At the HSE06 level, TiBrCl(100) (P4/nmm) (4.6-Å-thick slab) shows an ionization energy of 5.02 eV. According to HSEsol, a (11-20) film of LuScSbBi (about 9 Å thick, with phosphorus in place of the outermost bismuth) has an ionization energy of 4.42 eV. At the RPBE level, the (010) surface of Sc3In2N5 (Immm) (6.9 Å film) shows an ionization energy of 3.81 eV. According to rev-vdW-DF2, a sheet of gallium(II) sulfide (R-3m) (number of layers: 3) has an ionization energy of 5.95 eV. In the lab, GaS (P63/mmc) shows an ionisation energy of 6.5 eV. According to PBE, gamma-lithium metaborate(110) (4.5-Å-thick slab) has an ionization energy of 6.15 eV. At the HSE06 level, a sheet of WMoS3Se (Cm) (1 layer) (remark: doubtful) shows an ionization energy of 5.83 eV. According to PBEsol, a sheet of lead(II) oxide has an ionization energy of 4.59 eV. According to PBE, Al2AsSb(11-20) (R3m) (12.7-Å-thick slab) has an ionization energy of 4.96 eV. At the PBEsol level, hexagonal cadmium telluride(11-20) (13.8-Å-thick slab) shows an ionization energy of 5.32 eV. In experiments on CdTe (F-43m), the ionisation energy is 5.7 eV. At the HSE06 level, a sheet of CdI2-type tin diselenide (number of layers: 3) shows an ionization energy of 6.43 eV. At the revPBE level, a sheet of SnGeS2 shows an ionization energy of 4.79 eV. According to PBEsol+D3(BJ), a sheet of Bi4Sb2Te9 (C2/m) (thickness 1 layer) has an ionization energy of 5.02 eV. At the r²SCAN level, rock-salt silver chloride(001) (Fm-3m) (22.2-Å-thick slab) shows an ionization energy of 5.69 eV. In experiments on AgCl (Fm-3m), the ionisation energy is 6 eV (photoemission threshold). At the PBE level, Zn4SSeTe2(010) (Cm) (6.3-Å-thick slab) shows an ionization energy of 5.51 eV. According to rSCAN, the (010) surface of Hg2ZnTe3 (Imm2) (6.9 Å film) has an ionization energy of 5.26 eV. At the PBE+D3(BJ) level, a (100) film of In2NP (~8 Å thick, indexed on the ordered crystal's axes) shows an ionization energy of 5.24 eV.